monoclinic GaTe (space group No. 12), nanosheet, 2-layer-thick film | HSE06@PBE | ionization potential: 5.26 eV [experiment: GaTe (C2/m): ionisation energy 4.95 eV]
Al2Cl5F, nanosheet | PW91 | ionization potential: 7.56 eV
HfGeTe4 (space group No. 36), (110) slab, 7.7-Å-thick slab | HSE06@PBE | ionization potential: 5.13 eV
ScCuTe2 (space group P3m1), (11-20) surface, 8.5 Å film | r2SCAN meta-GGA | ionization potential: 5.08 eV
rhombohedral Al4C3, (10-11) slab, 11.5-Å-thick slab | DFT (PBE) | ionization potential: 4.28 eV
A-type Sc2O3, (0001) slab, 11.1-Å-thick slab | DFT (PBE) | ionization potential: 6.94 eV
Mg3SSe2 (space group P3m1), (11-20) surface, 4.1 Å film | PBE0@PBE | ionization potential: 7.14 eV
trigonal Te, (0001) slab, 17.9-Å-thick slab | r2SCAN meta-GGA | ionization potential: 5.20 eV [experiment: Te (P3121): ionisation energy 4.9 eV (photoemission threshold)]